| formula | symmetry | system | method | remark | CQ(⁶⁹Ga) [MHz] |
|---|---|---|---|---|---|
| wurtzite GaN | P63mc | interstitial Mo, charge +1, spin 1/2, about C3v symmetry, nucleus: Ga with 4 N at 1.93 to 1.95 Å, 3.78 Å from the atom with the most spin, mean of 3 alike | r2SCAN on HSE06 geometries | the sign means little, as η is near 1 | 2.43 |